DFT results

Compound, Space group, System, Functional, Remark, Result, experiment
AgLaNb2O7, "I-4m2, #119", at p = 5 GPa, GGA-PBEsol, -, lattice parameter a 3.850 angstrom; c-axis lattice parameter 20.50 angstrom; density 5.950 g/cm3; average nearest-neighbour interatomic distance 2.009 angstrom; shortest O nearest-neighbour distance 1.787 angstrom; maximum first-shell O–neighbour separation r_max 2.216 angstrom, -
KLaTi2O6, Fm-3m, -, GGA-PBE, -, average volume per atom 12.2 Å^3/atom, -
Bi2MgSnO6, "P4/mmm, #123", -, MACE-MPA-0 (machine-learned potential), -, lowest zone-center optical phonon frequency (negative if imaginary) -227.8 cm^-1, -
SnSi4C3Ge2, "I-4m2, #119", -, MACE-MPA-0 (machine-learned potential), doubtful: it relaxed to a cell whose proportions differ from the given one's by over 8%, average volume per atom 15.4 Å^3/atom, -
ZnSiS3, "R3c, #161", +2% uniaxial strain parallel to [0001], GGA-PBE, -, mean transverse normal strain -0.287 %, -
A-type lanthana, -, -, PBE0@PBE, -, "computed direct gap E_g,dir 6.575 eV", "La2O3 (C-form, Ia-3): optical gap 5.6 eV (film, onset of strong absorption, UV absorption edge)"
TiNbRu4NiAl3, "Amm2, #38", -, GGA-PBEsol, -, average volume per atom 13.7 Å^3/atom, -
YAgSTe, "Pmm2, #25", (001) plane strained biaxially by -2%, r²SCAN, -, computed bandgap energy 0.46 eV, -
W2V5N7, "P-6m2, #187", -, PET-OMat-S (machine-learned potential), -, lowest zone-center optical phonon frequency (negative if imaginary) 68.66 cm^-1, -
Mg2ZnO3, "I4/mmm, #139", -, PBE0@PBE, -, "computed direct gap E_g,dir 5.779 eV", -
dolomite-type MgB2SnO6, -, -, MACE-MPA-0 (machine-learned potential), -, formation energy -2.47 eV/atom, -
BPS4, I222, +1.2% biaxial strain in the (001) plane, r²SCAN+D3(BJ), -, E_strain 1.588 meV per atom; ⟨σ_∥⟩ (tension positive) 1.036 GPa, -
2H-tungsten diselenide, -, "+2.4% biaxial strain in (0001), no Poisson relaxation", PBE+D3(BJ), doubtful, total (electronic + ionic) dielectric constant 13.3, unstrained WSe2 (P63/mmc): static permittivity 9 (along c)
CaPbSn2O6, "Pmm2, #25", -, GGA-PBE, -, formation energy -1.72 eV/atom, -
MnFePt2, "Pmmm, #47", -, MACE-MPA-0 (machine-learned potential), -, "Hill shear modulus 71.32 GPa; VRH Young's modulus 190.6 GPa; Poisson's ratio (Hill) 0.336; polycrystalline longitudinal sound velocity 4.480 km s⁻¹; speed of sound (shear waves, polycrystal) 2.224 km s⁻¹; Debye temperature derived from elastic moduli 305.3 K", -
magnesium orthosilicate, "I4/mmm, #139", at p = 10 GPa, GGA-PBE, -, lattice parameter a 3.437 angstrom; c-axis lattice parameter 10.60 angstrom; density 3.732 g/cm3; average nearest-neighbour interatomic distance 1.797 angstrom; shortest Mg nearest-neighbour distance 1.930 angstrom; maximum first-shell Mg–neighbour separation r_max 1.930 angstrom, "Mg2SiO4 (olivine, Pnma) at ambient pressure: density 3.224 g/cm³"
Mg2CaSn2S5, "I4/mmm, #139", -, vdW-DF-cx, -, formation energy -1.37 eV/atom, -
TaNbC2, "P-6m2, #187", -, DFT-LDA, -, lowest zone-center optical phonon frequency (negative if imaginary) 125.2 cm^-1, -
In3Al3PAs5, "P3m1, #156", -, r²SCAN, -, reciprocal of the direction-averaged inverse hole effective mass 0.215 mₑ, -
Zr4S2Se3Te3, "P3m1, #156", -, r²SCAN+rVV10, -, lowest zone-center optical phonon frequency (negative if imaginary) 11.20 cm^-1, -
rock salt lead(II) selenide, "Fm-3m, #225", -, HSE, -, "computed direct gap E_g,dir 0.650 eV", "smallest direct gap 0.29 eV (rocksalt, 300 K, direct)"
Ru6AgNi, "P-6m2, #187", -, vdW-DF-C09, doubtful: it includes the strain energy of another functional's geometry, formation energy 0.38 eV/atom, -
Nb3Mo3PtAl, "Pmm2, #25", (100) plane strained biaxially by -2.25%, PET-MAD-S 1.6 (machine-learned potential), -, average volume per atom 15.8 Å^3/atom, -
CaCu5-type LaNi5, P6/mmm, +0.5% biaxial strain in the (0001) plane, r²SCAN, -, D(E) averaged from about 0.2 eV below to about 0.2 eV above E_F 0.692 states/eV per atom; spin polarisation near the Fermi level -55.69 %; largest on-site spin moment 0.427 Bohr magnetons, -
HfNbRe2, "C2/m, #12", -, GGA-PBEsol, -, average volume per atom 16.3 Å^3/atom, -
Hf5CN4, "C2/m, #12", "-1.5% [010] uniaxial strain, lateral dimensions fixed", GGA-PBE, -, average nearest-neighbour interatomic distance 2.247 angstrom; shortest Hf nearest-neighbour distance 2.243 angstrom; maximum first-shell Hf–neighbour separation r_max 2.309 angstrom, -
ZrTiS2Se2, P3m1, "-3% biaxial strain in the (0001) plane, other dimensions held", PBE+D3(BJ), -, lowest zone-center optical phonon frequency (negative if imaginary) 41.99 cm^-1, -
Sn8S2Se5Te, Pm, on the lattice of Ge8S2Se5Te, rev-vdW-DF2, -, average nearest-neighbour interatomic distance 2.707 angstrom; mean first-shell distance ⟨R⟩ for the Sn site 2.733 angstrom, -
aluminum nitride, -, -, GW (G0W0@LDA), -, "computed direct gap E_g,dir 5.847 eV", "band gap 6.2 eV (adamantine, 300 K)"
SiWO5, "I4mm, #107", -, GGA-PBE, -, lowest zone-center optical phonon frequency (negative if imaginary) -196.5 cm^-1, -
PtPdSi2, "Cc, #9", -, DFT-LDA, -, D(E) averaged from about 0.4 eV below to about 0.4 eV above E_F 0.244 states/eV per atom; relative energy E_rel (reference: P21/m ordering) 2.989 meV per atom, -
Pb2SnS3, "Immm, #71", -, PET-MAD-S 1.6 (machine-learned potential), -, lowest zone-center optical phonon frequency (negative if imaginary) -121.7 cm^-1, -